Simulation summary

Mg-doped, O-deficient Pca2_1 HfO<sub>2</sub> with Mg on 3.12% of cation sites and O vacancies on 1.56% (charge-compensating) plus 3.12% (uncompensated) of the O sites, no applied stress, one SQS realization with cell contents Hf<sub>31</sub>MgO<sub>61</sub>
functional: HSE06 hybrid DFT
remark: not checked against measurements
Hill-averaged bulk modulus: 206 GPa
G<sub>H</sub>: 107 GPa